Computed values

Crystal  Space group  System  Method  Result
ZrMnIr  Imma, no. 74  +1.5% biaxial strain in the (001) plane  MACE-MPA-0 (machine-learned potential)  energy relative to the unstrained cell 5.841 meV/atom; mean in-plane stress, positive in tension 3.807 GPa
Cs3K2AuBi2  R-3m, no. 166  +5.4% shear strain between [0001] and [11-20]  HSE06 hybrid DFT  calculated smallest direct gap 1.353 eV